Simulation summary

[r2SCAN meta-GGA] amorphous In-Ga oxide (In:Ga = 1:2), In atom (neighbours O at 2.05, 2.10, 2.12, 2.19 and 2.28 Å; nearest metal Ga at 3.05 Å; 2.29 Å from the defect) at an O vacancy with one H 3.7 Å away (charge 0; as H on metal; the missing O was bonded to 3 Ga; the metals nearest to the vacant site are Ga at 1.7 Å, In at 2.2 Å, In at 2.3 Å, In at 3.0 Å and Ga at 3.4 Å) (remark: not checked against measurements; a learned potential made the glass; this method's Ga and In couplings were 30 to 70% too small in two measured radicals; the isotropic part lacks core polarization; this form is never the stable one in HSE06): ¹¹⁵In isotropic hyperfine coupling constant = 186 MHz, A_min(¹¹⁵In) (hyperfine principal value of smallest magnitude) = 176 MHz, principal ¹¹⁵In hyperfine coupling constant of intermediate magnitude = 178 MHz, largest-magnitude eigenvalue of the In-115 hyperfine matrix = 204 MHz
[r2SCAN meta-GGA] amorphous mixed oxide of indium, gallium and zinc in the atomic proportions 1:1:4, In atom (neighbours O at 2.10, 2.11, 2.12, 2.15 and 2.23 Å; nearest metal Zn at 2.98 Å; 4.83 Å from the defect) at an O vacancy holding one H (charge 0; as H on metal; the missing O was bonded to 1 Ga and 2 Zn; nearest metals Zn at 1.7 Å, Ga at 1.8 Å, Zn at 2.1 Å, Zn at 3.1 Å and Zn at 3.2 Å) (remark: not checked against measurements; a learned potential made the glass; it may ionize in a larger cell; this method's Ga and In couplings were 30 to 70% too small in two measured radicals; the isotropic part lacks core polarization; this form is never the stable one in HSE06): ¹¹⁵In isotropic hyperfine coupling constant = 156 MHz, A_min(¹¹⁵In) (hyperfine principal value of smallest magnitude) = 153 MHz, principal ¹¹⁵In hyperfine coupling constant of intermediate magnitude = 154 MHz, largest-magnitude eigenvalue of the In-115 hyperfine matrix = 161 MHz
[HSE06 on r2SCAN geometries] amorphous mixed oxide of indium, gallium and zinc in the atomic proportions 1:1:2, In atom (neighbours O at 2.11, 2.16 and 2.18 Å; H at 2.05 Å; nearest metal Zn at 2.78 Å; 1.63 Å from the defect) with the most spin in its sphere at an O vacancy holding one H (charge 0; as H on metal; the missing O was bonded to 1 In, 1 Ga and 2 Zn; nearest metals In at 1.6 Å, Zn at 2.3 Å, Zn at 2.4 Å, Ga at 2.4 Å and Ga at 3.5 Å) (remark: not checked against measurements; a learned potential made the glass; this method's Ga and In couplings were 30 to 70% too small in two measured radicals; the isotropic part lacks core polarization; this form is never the stable one in HSE06): ¹¹⁵In isotropic hyperfine coupling constant = 4097 MHz, A_min(¹¹⁵In) (hyperfine principal value of smallest magnitude) = 4016 MHz, principal ¹¹⁵In hyperfine coupling constant of intermediate magnitude = 4027 MHz, largest-magnitude eigenvalue of the In-115 hyperfine matrix = 4247 MHz
[r2SCAN meta-GGA] a-In-Ga-O (cation ratio In:Ga = 1:1), In atom (neighbours O at 2.04, 2.09, 2.13, 2.14 and 2.18 Å; nearest metal Ga at 2.94 Å; 4.82 Å from the defect) at an O vacancy holding one H (charge 0; as H on metal; the missing O was bonded to 2 In and 1 Ga; nearest metals Ga at 2.0 Å, In at 2.0 Å, In at 2.1 Å, In at 3.7 Å and Ga at 3.7 Å) (remark: not checked against measurements; a learned potential made the glass; it may ionize in a larger cell; this method's Ga and In couplings were 30 to 70% too small in two measured radicals; the isotropic part lacks core polarization; this form is never the stable one in HSE06): ¹¹⁵In isotropic hyperfine coupling constant = 117 MHz, A_min(¹¹⁵In) (hyperfine principal value of smallest magnitude) = 116 MHz, principal ¹¹⁵In hyperfine coupling constant of intermediate magnitude = 116 MHz, largest-magnitude eigenvalue of the In-115 hyperfine matrix = 119 MHz
[r2SCAN meta-GGA] amorphous InGaZnO4 (cooled at 3 K/ps), In atom (neighbours O at 2.05, 2.14, 2.15, 2.15 and 2.31 Å; nearest metal Zn at 2.97 Å; 2.11 Å from the defect) with the most spin in its sphere at an O vacancy with one H 2.5 Å away (charge 0; as H on metal; the missing O was bonded to 3 In; the metals nearest to the vacant site are In at 2.1 Å, In at 2.1 Å, In at 2.2 Å, Zn at 2.9 Å and Ga at 3.5 Å) (remark: not checked against measurements; a learned potential made the glass; it may ionize in a larger cell; this method's Ga and In couplings were 30 to 70% too small in two measured radicals; the isotropic part lacks core polarization; this form is never the stable one in HSE06): ¹¹⁵In isotropic hyperfine coupling constant = 1143 MHz, A_min(¹¹⁵In) (hyperfine principal value of smallest magnitude) = 1098 MHz, principal ¹¹⁵In hyperfine coupling constant of intermediate magnitude = 1100 MHz, largest-magnitude eigenvalue of the In-115 hyperfine matrix = 1230 MHz
[LAK on r2SCAN geometries] amorphous mixed oxide of indium, gallium and zinc in the atomic proportions 4:1:1, In atom (neighbours O at 2.05, 2.09 and 2.14 Å; nearest metal Zn at 3.14 Å; 1.86 Å from the defect) with the most spin in its sphere at an O vacancy with one H 4.2 Å away (charge 0; as H on metal; the missing O was bonded to 1 In and 2 Ga; the metals nearest to the vacant site are In at 1.9 Å, Zn at 2.0 Å, In at 2.4 Å, In at 2.5 Å and Ga at 3.4 Å) (remark: not checked against measurements; a learned potential made the glass; the structure isn't a minimum in HSE06; the isotropic part lacks core polarization; this form is never the stable one in HSE06): ¹¹⁵In isotropic hyperfine coupling constant = 3576 MHz, A_min(¹¹⁵In) (hyperfine principal value of smallest magnitude) = 3473 MHz, principal ¹¹⁵In hyperfine coupling constant of intermediate magnitude = 3480 MHz, largest-magnitude eigenvalue of the In-115 hyperfine matrix = 3775 MHz
[LAK on r2SCAN geometries] amorphous mixed oxide of indium, gallium and zinc in the atomic proportions 3:1:2, In atom (neighbours O at 2.14, 2.17, 2.18, 2.24 and 2.27 Å; H at 1.93 Å; nearest metal Zn at 3.19 Å; 1.93 Å from the defect) at an O vacancy with one H 2.2 Å away (charge 0; as H on metal; the missing O was bonded to 2 In and 1 Ga; the metals nearest to the vacant site are Ga at 1.7 Å, In at 2.0 Å, In at 2.4 Å, Ga at 3.4 Å and Zn at 3.5 Å) (remark: not checked against measurements; a learned potential made the glass; the isotropic part lacks core polarization; this form is never the stable one in HSE06): ¹¹⁵In isotropic hyperfine coupling constant = 232 MHz, A_min(¹¹⁵In) (hyperfine principal value of smallest magnitude) = 215 MHz, principal ¹¹⁵In hyperfine coupling constant of intermediate magnitude = 217 MHz, largest-magnitude eigenvalue of the In-115 hyperfine matrix = 263 MHz
[r2SCAN meta-GGA] a-In-Zn-O (cation ratio In:Zn = 5:1), In atom (neighbours O at 2.03, 2.04, 2.04 and 2.08 Å; H at 2.20 Å; nearest metal Zn at 3.08 Å; 2.2 Å from the defect) at interstitial H (charge 0; as H on metal; nearest metals Zn at 1.8 Å, In at 2.2 Å, In at 2.8 Å, In at 3.0 Å and Zn at 3.1 Å) (remark: a learned potential made the glass; the structure isn't a minimum in HSE06; this method's Ga and In couplings were 30 to 70% too small in two measured radicals; the isotropic part lacks core polarization; this form is never the stable one in HSE06): ¹¹⁵In isotropic hyperfine coupling constant = -228 MHz, A_min(¹¹⁵In) (hyperfine principal value of smallest magnitude) = -220 MHz, principal ¹¹⁵In hyperfine coupling constant of intermediate magnitude = -228 MHz, largest-magnitude eigenvalue of the In-115 hyperfine matrix = -235 MHz
[LAK on r2SCAN geometries] amorphous mixed oxide of indium, gallium and zinc in the atomic proportions 3:1:1, In atom (neighbours O at 2.14, 2.16, 2.20, 2.21, 2.26 and 2.27 Å; nearest metal In at 3.04 Å; 3.78 Å from the defect) at an O vacancy holding one H (charge 0; as H on metal; the missing O was bonded to 3 In; nearest metals In at 2.0 Å, In at 2.1 Å, In at 2.1 Å, Ga at 3.5 Å and In at 3.8 Å) (remark: not checked against measurements; a learned potential made the glass; it may ionize in a larger cell; the isotropic part lacks core polarization; this form is never the stable one in HSE06): ¹¹⁵In isotropic hyperfine coupling constant = 94.0 MHz, A_min(¹¹⁵In) (hyperfine principal value of smallest magnitude) = 92.0 MHz, principal ¹¹⁵In hyperfine coupling constant of intermediate magnitude = 92.0 MHz, largest-magnitude eigenvalue of the In-115 hyperfine matrix = 98.0 MHz